Computed values

[r²SCAN] Zn3Al4 in C2/m: L* = 95, a* coordinate in CIELAB color space = 0.00, CIELAB yellow-blue coordinate b* = 0.00, C* value in CIELAB color space = 0.00